Compound  Space group  Case  Theory  Result
Ba2Bi2O2Te3  C2/m  start: r²SCAN  G0W0 from r2SCAN  minimum direct gap from r²SCAN-based G₀W₀ 1.97 eV; minimum direct gap minus fundamental gap from G0W0 on top of r2SCAN 0.05 eV
angelellite (Fe4O3(AsO4)2)  P-1  -  derived from the RPA on the spins' coupling (on r2SCAN+U's orbitals)  absolute RPA energy difference between the ferromagnetic state and the lowest-energy competing magnetic order 146 meV per magnetic atom